DFT results

r²SCAN+rVV10 run on Au1 Cs1 N6 Rb2 in P4/nbm, no. 125 finished: calculated band gap = 2.76 eV